Calculations on In$_{2}$PdPtLa [P4/nmm, no. 129] (under +0.75% shear between [110] and [001]) with r²SCAN (remark: doubtful: it relaxed to a cell whose proportions differ from the given one's by over 8%) yield an electronic DOS in a window of about ±0.2 eV centered on the Fermi energy of 0.679 states/eV per atom, a strain energy per atom of -0.517 meV/atom and a shear stress of -0.149 GPa.

Calculations on SrPd2In [Pmmn] with PBEsol yield an electronic DOS in a window of about ±0.2 eV centered on the Fermi energy of 0.363 states/eV per atom and a ΔE relative to P63/mmc of 2.93 meV/atom.